First-principles data

r²SCAN+rVV10 with HSE06 band edges predicts that the 1L MoTe$_{2}$/Cd(0001) interface (remark: this method failed a lab check: a barrier's change between two contacts, against spectra) has an electron barrier of 0.347 eV and a hole barrier of 1.03 eV.
r²SCAN+rVV10 with HSE06 band edges gives a C(0001) [P6$_{3}$/mmc]/BeSe(111)A [F-43m] stack, fit 2 (remark: this method failed a lab check: a barrier's change between two metals on one substrate) an electron barrier of 2.17 eV and a hole barrier of 1.16 eV.
r²SCAN+rVV10 with HSE06 band edges predicts that the 1L MoTe$_{2}$/Y(10-10) interface (remark: the sheet didn't stay whole; this method failed a lab check: a barrier's change between two contacts, against spectra) has an electron barrier of 0.752 eV and a hole barrier of 0.624 eV.
r²SCAN+rVV10 with HSE06 band edges gives a Zr$_{5}$Ge$_{3}$(10-10) [P6$_{3}$/mcm]/SnO(001) [P4/nmm] stack (remark: this method failed a lab check: a barrier's change between two metals on one substrate) an electron barrier of -0.176 eV and a hole barrier of 0.418 eV.
r²SCAN+rVV10 with HSE06 band edges predicts that a Ni$_{2}$Si(001) [Pnma]/SnSe$_{2}$(0001) [P-3m1] stack (remark: this method failed a lab check: a barrier's change between two metals on one substrate) has an electron barrier of 0.298 eV and a hole barrier of 0.971 eV.
r²SCAN+rVV10 with HSE06 band edges gives a TiAl$_{3}$(101) [I4/mmm]/Ge$_{2}$As$_{2}$Te$_{5}$(0001) [P-3m1] stack (remark: this method failed a lab check: a barrier's change between two metals on one substrate) an electron barrier of 0.0294 eV and a hole barrier of 0.422 eV.
r²SCAN+rVV10 with HSE06 band edges predicts that Im-3m Nb(110) on P63/mmc BaAgSb(10-10) (remark: this method failed a lab check: a barrier's change between two metals on one substrate) has an electron barrier of 0.392 eV and a hole barrier of -0.0375 eV.
r²SCAN+rVV10 with HSE06 band edges predicts that Pm-3m TiRu(100) on Pna21 BeSiN2(010) (remark: this method failed a lab check: a barrier's change between two metals on one substrate) has an electron barrier of 2.65 eV and a hole barrier of 3.85 eV.